Calculated properties

hexagonal W₃Te₂Se₄ [#187], Te antisite on the Se site, 2g site at (0, 0, 0.41), under growth conditions most favorable to the defect by r²SCAN+rVV10 with HSE06 band edges -> E_form (EF at midgap) 0.02 eV
CdBeS2 [Pna21], Li on Be's site, in the growth that favours it most by r²SCAN with HSE06 band edges -> E_form (EF at midgap) 0.08 eV